Computed values

Crystal & Symmetry & Method & Remark & Formation energy referenced to the Cmcm phases of Zr₃Co and Hf₃Co [meV/atom] \\
\hline
Hf2ZrCo & Cmc21 & OFR2 & doubtful: it includes the strain energy of another functional's geometry & 5.136 \\